| crystal | system | theory | remark | Arrhenius activation energy of the reaction from the adsorbed state (250 °C) [eV] | log10 of the rate constant of the reaction from the adsorbed state in s⁻¹ (250 °C) |
|---|---|---|---|---|---|
| a-SiO2 slab with 4.1 surface OH per nm² | reaction O-H* + SiH3Cl → O-SiH3* + HCl, 1.45 nm² cell, gas at 10 Pa | transition-state theory on optB88-vdW//r2SCAN+rVV10 | r2SCAN+rVV10 missed its lab check on sticking probabilities; one patch of a glass that a learned potential made; the adsorbed and transition states count from slightly different forms of the surface; the reference surface relaxed to a lower form; the slab has a lower form | 1.09 | 0.9 |